Calculated properties

crystal & symmetry & case & theory & remark & result \\
\hline
HZO (HfZrO$_4$) & Pc & substitutional Ta on the Hf site, μ$_{tot}$(q = -2) = 1 μB, μ$_{tot}$(q = -3) = 0 μB & DD-r²SCAN + one-dimensional multiphonon theory with HSE06 coupling & one charge is never the lowest (negative U); a lower electronic state was found; such values missed their lab check badly, and real capture can be far faster & direct NMP electron capture cross section, 300 K, charge state -2 1.6e-17 cm² \\
a 5-atom Ni cluster on bare wurtzite ZnO(10-10) & - & lowest form found, unreacted with the surface & rev-vdW-DF2 & the same calculation in r2SCAN+rVV10 missed its lab check; rests on an intact structure that is metastable against reacting with the surface & E_3 + E_2 − E$_N$ (adsorbed clusters, N the total number of atoms) 1.23 eV \\
the reactant complex of the gas-phase protolysis Nb(NH2)F4 + NH3 → Nb(NH2)2F3 + HF & - & singlet & ωB97X-D3(BJ) & - & S − S(separated reactants) at 298 K and 1 bar -133.7 J/(mol K); Hirshfeld group charge Q of the atoms originating from the first reactant -0.24 e \\
a-In–Ga–Zn–O with cation ratio In:Ga:Zn = 2:1:3 & - & nearest metal to an H on metal at an O vacancy holding one H (charge +1) & r²SCAN & such values missed their lab check, which had only other elements; a learned potential made the glass; some sites include a lasting rearrangement of the glass & site-averaged magnitude of C_Q for ¹¹⁵In (7 sites with In in that position) 221 MHz; smallest ¹¹⁵In NMR quadrupolar coupling magnitude C_Q among 7 sites where the atom in question is indium 104 MHz; upper end of the range of ¹¹⁵In C_Q magnitudes at 7 indium sites 414 MHz; variability (1 SD) in the magnitude of the ¹¹⁵In QCC (C_Q) across 7 In-occupied sites 100 MHz; average absolute quadrupolar coupling constant C_Q of In-115, 4 sites bonded to 4 O and 1 H 281 MHz; average absolute quadrupolar coupling constant C_Q of In-115, 3 sites bonded to 5 O and 1 H 142 MHz \\
organosilicate glass (SiCOH) with CH2 as a quarter of its bridges (modelled as Si32C16O48H32) & - & reaction Si-O + CH3OH → Si-OCH3 + H-O of one molecule with one Si-O bond, lowest found in a search over such bonds & r²SCAN on r²SCAN+rVV10 geometries & barely checked against measurements; the glass is a bond-switching model; probably about 0.2 eV too low, to judge by coupled cluster on molecules & energy of the transition state with respect to the separated reactants (free molecule and glass) 1.12 eV \\
clean Si(001)-(2×1) surface & - & reaction H2S(g) → SH* + H* (dissociative adsorption) at facing atoms of two dimer rows (bare Si and bare Si), 2.36 nm² surface cell & transition-state theory on r²SCAN+rVV10 & this method missed its lab check on barriers; a state with two lone dangling bonds may have a lower, spin-polarized form & base-10 logarithm of the rate constant (s⁻¹) at 400 °C, with the adsorbed state as the initial state 11.5; base-10 logarithm of the rate constant (s⁻¹) at 600 °C, with the adsorbed state as the initial state 11.8; base-10 logarithm of the rate constant (s⁻¹) at 800 °C, with the adsorbed state as the initial state 11.9; base-10 logarithm of the rate constant (s⁻¹) at 1000 °C, with the adsorbed state as the initial state 12.1 \\
the reaction NH3* + F* → NH2* + HF* on Al/Ru-terminated RuAl(110) & - & - & RPBE//rev-vdW-DF2 & - & energy barrier measured from the isolated adsorbed reactants 1.24 eV \\
fluorosilicate glass (SiOF) with 7% F (modelled as Si36F8O68) & - & reaction Si-O + HBr → Si-Br + H-O of one molecule with one Si-O bond, at one 1.62 Å bond picked for a low transition state, with the attacked Si bonded to 1 F and 3 O, and the leaving O to 2 Si at an angle of 122° to the bond & PBE0-D3(BJ) on r²SCAN+rVV10 geometries & the same calculation in r2SCAN+rVV10 missed its lab check on reaction energies; the glass is a bond-switching model; the attacked bond doesn't fully break & energy of reaction from the separated gas molecule and glass, negative when energetically favored 0.50 eV \\
SnF4(001) & - & reaction Sn(NH2)* + 3 F* → Sn vacancy + SnF3(NH2)(g) at a top Sn atom (originally bonded to 6 F), 1.65 nm² cell & ωB97M-V//r²SCAN+rVV10 & not checked against measurements & ΔE$_{des}$ of the etch product 4.54 eV \\
silicon vacancy near the interface of Hf$_{0.5}$Zr$_{0.5}$O$_2$/SiO$_2$ on the (001) surface of Si & - & SiO$_2$/Si(001) interface 1 at the upper face of the Si, 1.7 Å deep in Si, site with Si coordination number 4 & HSE & one site in one model & net spin polarization N↑ − N↓ in charge state -1 1 μB; shortest Si···Si separation across the vacancy, charge state -1 3.25 angstrom; largest atomic Hirshfeld spin population, on Si, charge state -1 0.28 μB \\
surface-hydroxylated m-HfO$_2$($\bar{1}$11) (2.3 OH_t and 2.3 OH_br per nm²) & - & surface O atom (bonded to Hf, and to C of the adsorbate; 0.6 Å above the adsorbate-free surface's top heavy atom) beside intact adsorbed Cr(CO)6, 0.76 nm⁻² coverage & PBEsol ΔSCF on r²SCAN+rVV10 geometries & its lab check passed, but had no case like this; a bond of the surface opens; less sure, as electrons probably drifted into a level that the hole pulls down & binding energy E$_b$ of the oxygen 1s level with respect to the vacuum level of the surface without adsorbates (calibrated to one measured line) 536.64 eV; E$_B$(O 1s) − E$_B$(substrate O 1s) 1.29 eV \\
reaction (CH3)2NNH2* → N(CH3)2* + NH2* on Rh(111) precovered with 2.5 Me-amd per nm² & - & 1.57 nm² cell, Me-amd: N,N'-dimethylacetamidinate & optB88-vdW//rev-vdW-DF2 & the same calculation in rev-vdW-DF2 missed its lab check on clean surfaces' barriers; the clean surface's cell may differ in width & E$_{TS}$(covered) − E$_{TS}$(clean), both relative to the gas phase 0.61 eV \\
α-Al2O3 & R-3c & Ta on Al's site, charge -3, spin 1/2, about C1 symmetry & HSE & this charge is never the stable one & total net spin on aluminum atoms 0.11 electrons; total net spin on oxygen atoms 0.24 electrons; total net spin on tantalum atoms 0.65 electrons \\
wurtzite aluminum nitride & P6$_3$mc & Sc–Ti complex (Sc$_{\mathrm{Al}}$–Ti$_{\mathrm{Al}}$), charge -1, spin 1, about Cs symmetry, nucleus: Al with 4 N at 1.81 to 1.91 Å, 3.18 Å from the atom with the most spin, mean of 2 alike & DD-PBE0 on HSE06 geometries & - & aluminum-27 nuclear quadrupole coupling eQV_zz/h -4.01 MHz; site spin magnetisation (Voronoi-cell integration) 0.009 electrons \\
fcc Al Σ9 (221)/[1$\bar{1}$0] symmetric tilt GB with Ga substituted for Al & - & 80-site bicrystal, 5.6 Å wide at its narrowest, GBs every 14 Å, one Ga atom per 0.48 nm² of GB, strained along the GB normal at 0 K with lateral lattice constants fixed, ε = 0 at the pristine bicrystal length, positive = tensile & RPBE & - & tensile stress at 0% strain 0.3 GPa; tensile stress at 3% strain 2.8 GPa; tensile stress at 6% strain 4.5 GPa; tensile stress at 9% strain 5.9 GPa; tensile stress at 12% strain 6.6 GPa; tensile stress at 15% strain 7.0 GPa \\
amorphous gallium-zinc oxide (1:2 Ga:Zn) & - & O atom (bonded to 4 Zn; 2.91 Å from the defect) at an O vacancy holding two H (charge 0; as two H on metals; the missing O was bonded to 4 Zn; nearest metals Zn at 1.6 Å, Zn at 1.8 Å, Zn at 2.3 Å, Zn at 2.6 Å and Zn at 3.4 Å) & LAK on r²SCAN geometries & such values missed their lab check; a learned potential made the glass & ¹⁷O quadrupolar coupling constant C_Q 1.66 MHz \\
α-cristobalite SiO2(101) with 4.9 single silanols per nm² & - & reaction O-Ta(NMe2)4* + OH → O-Ta(NMe2)3(OH)* + NMe2 (ligand's substitution by a radical; following O-H* + Ta(NMe2)5 → O-Ta(NMe2)4* + HNMe2; the grafted Ta is bonded to one O of the surface), 1.63 nm² cell & r²SCAN+rVV10 & not checked against measurements & energy of reaction between isolated reactants and isolated products -1.75 eV; E(adsorbed products) − E(separated reactants), before desorption -2.02 eV; E$_{des}$ (product) 0.27 eV \\
silicon–carbon bond cleavage by H$_3$PO$_4$ under aqueous conditions for SiC or SiCO modeled as the cluster Si(OH)F$_2$-CH$_2$SiH$_3$ & - & 3 extra explicit H2O, [etchant] = 1 M, associative pathway & LC-ωPBE-D3(BJ)/SMD//B3LYP-D4 & this method missed its lab check & largest free energy barrier at 25 °C measured from the reactants or any preceding minimum 160.4 kJ mol⁻¹; log10 of the per-bond transition state theory rate in s⁻¹ at 25 °C in 1 M etchant -15.3 \\
Al diffusion along the coincidence interface of Ru(0001) with Si-terminated 3C-SiC(111) & - & matched at 4:3 surface cells, rotated by 30°, SiC strained by 1.4% and 1.4% & GGA-PBEsol & the same calculation in r2SCAN missed its lab check; an idealized interface; metastable, as the host can rebuild around the defect & migration activation energy E$_m$ of interstitial(cy) Al parallel to [2$\bar{1}$$\bar{1}$0] 1.06 eV; migration activation energy E$_m$ of interstitial(cy) Al parallel to [01$\bar{1}$0] 1.06 eV \\
gaseous AlH2(NHMe) & - & name: dihydrido(methylamido)aluminium & binary-encounter-Bethe (BEB) theory on G0W0 levels//ωB97X-D3(BJ) & not checked against measurements & total ionisation cross section σ$_{ion}$ for 10 eV electrons 0.0802 Å²; total ionisation cross section σ$_{ion}$ for 12 eV electrons 0.472 Å²; total ionisation cross section σ$_{ion}$ for 15 eV electrons 1.64 Å²; total ionisation cross section σ$_{ion}$ for 20 eV electrons 4.01 Å²; total ionisation cross section σ$_{ion}$ for 30 eV electrons 7.11 Å²; total ionisation cross section σ$_{ion}$ for 50 eV electrons 9.33 Å² \\
Hf$_{0.5}$Zr$_{0.5}$O$_2$ (Pca2₁) doped with Sn at 6.25% of the cation sublattice & - & lattice-matched to the polar phase's (111) plane under 0% biaxial strain, own minimum-energy orientation, cation disorder from a single Hf$_{15}$Zr$_{15}$Sn$_2$O$_{64}$ SQS & r²SCAN+rVV10 & not checked against measurements & total energy relative to the ferroelectric orthorhombic (Pca2_1) film 0.0 meV per formula unit \\
TaCp2N adsorbed on N-terminated ε-TaN(10-11) & - & - & RPBE//rev-vdW-DF2 & the same calculation in rev-vdW-DF2 missed its lab check; an adsorbate's ring lies on the surface, and has nearly left its metal & E$_f$ (vs. Ta(s), CH$_4$(g), NH$_3$(g), H$_2$(g)) 10.66 eV \\
4H polytype SiC(11$\bar{2}$0), adsorbed I coverage 3.7 nm⁻² on the initially clean surface & - & reaction I(g) → I(surface), 1.07 nm² surface cell & HSE06//r²SCAN+rVV10 & r2SCAN+rVV10 missed its lab check on metals & coverage-averaged reaction energy, 0 → this coverage -2.30 eV \\
Hf$_{0.25}$Zr$_{0.75}$O$_2$ (Pca2₁) doped with Ge at 3.12% of the cation sublattice & - & no applied stress, one quasirandom Zr$_{24}$Hf$_7$GeO$_{64}$ supercell, single-domain homogeneous reversal, Pbcm-mediated, O crossing from one side of the cation planes to the other & r²SCAN & the same calculation in r2SCAN+rVV10 missed its lab check; real films switch at far lower fields & intrinsic switching field from the maximum slope of the energy path, forward 15.9 MV/cm; intrinsic coercive field from the maximum slope of the switching path, backward 16.0 MV/cm \\
SiH$_2$I$_2$* → SiHI$_2$* + H* step on Si-terminated t-WSi$_2$(112) at a CH precoverage of 6.4 nm⁻² & - & surface cell area 1.24 nm² & optB88-vdW//rev-vdW-DF2 & the same calculation in rev-vdW-DF2 missed its lab check on clean surfaces' barriers; the surface itself rearranges; the layer rearranges into a higher form than its reference, and a lower one may exist; the saddle is mainly another motion than the bond's breaking & forward barrier E$_a$,fwd, referenced to the adsorbed reactant 0.68 eV; E$_{TS}$ − E(separately adsorbed products) 1.64 eV; E$_{TS}$(covered) − E$_{TS}$(clean), both relative to the gas phase 0.43 eV \\
wurtzite gallium nitride & P6$_3$mc & Sn–N complex (Sn$_{\mathrm{Ga}}$–N$_{\mathrm{i}}$), defect charge 0, near-Cs geometry, strictly C1 & r²SCAN & - & N–N bond length at the defect 1.570 angstrom; net μ$_{spin}$ 0 μB \\
orthorhombic Hf$_{0.5}$Zr$_{0.5}$O$_2$(100) film on an amorphous SiO$_2$ substrate & - & Zr atom (bonded to 7 O at 2.01 to 2.63 Å; 2.5 Å from the defect's centre; 1.5 Å into the orthorhombic Hf0.5Zr0.5O2 from the interface) at an O vacancy with added N (charge +3; spin moment 2 μB; 0.1 Å into the orthorhombic Hf0.5Zr0.5O2 from the interface) in a stack & HSE & one small model of the interface; the alloy is an ordered stand-in; includes a wider rearrangement of the stack; atoms move off their sites & Zr IAO charge (ground state) 1.61 e \\
Hf diffusion along the Rh(111)/O-terminated α-quartz SiO$_2$(0001) coincidence interface & - & coincidence-site match of 13:4 surface cells, θ = 13.9°, SiO$_2$ strain -1.5%, -1.5% & RPBE & the same calculation in r2SCAN missed its lab check; an idealized interface; metastable, as the host can rebuild around the defect & E$_m$ of the substitutional Hf–Rh vacancy pair along [$\bar{1}$01] 2.30 eV; E$_m$ of the substitutional Hf–Rh vacancy pair along [1$\bar{2}$1] 2.30 eV; migration activation energy E$_m$ of interstitial(cy) Hf parallel to [$\bar{1}$01] 2.06 eV; migration activation energy E$_m$ of interstitial(cy) Hf parallel to [1$\bar{2}$1] 2.06 eV \\
Nb_In defect in a free-standing InSe monolayer & - & - & dielectric-dependent range-separated hybrid r²SCAN & - & most stable charge state for E$_F$ at midgap 0.00 e; largest stable q (signed) 1 e; lower end of the range of stable charges -1 e \\
amorphous Ru30W45N25 & - & melt-quenched & GGA-PBEsol & a learned potential made the glass & D(E$_F$) 0.59 states/(eV atom) \\
amorphous indium-gallium oxide (2:1 In:Ga) & - & O atom (neighbours In at 2.08 Å (which has 5 O), In at 2.09 Å (5 O), In at 2.24 Å (6 O); 2.63 Å from the defect) at an O vacancy (charge +2; the missing O was bonded to 2 In and 1 Ga; nearest metals Ga at 2.1 Å, In at 2.3 Å, In at 2.4 Å, In at 3.4 Å and In at 3.6 Å), spectrum broadened by 1 eV, photon energies calibrated using the experimental ZnO peak & LAK with a full core hole on r²SCAN geometries & not checked against measurements; a learned potential made the glass & O K-edge absorption cross section at the 1st of 4 peaks 0.89 Mb; O K-edge XAS intensity at the top of peak 2 of 4 (as a cross section) 0.66 Mb; oxygen K-edge X-ray absorption cross section at peak 3 of 4 0.35 Mb; peak absorption cross section σ$_{peak}$ at the oxygen K edge (4th peak out of 4) 0.38 Mb \\
gas-phase oxidative addition Rh(EtCp) + HI → RhH(EtCp)I & - & - & PBE0-D3(BJ)//ωB97X-D3(BJ) & the same calculation in ωB97M-V missed its lab check on activation energies & Δ‡H at 298 K (triplet PES, referenced to separated reactants) -74.0 kJ mol⁻¹ \\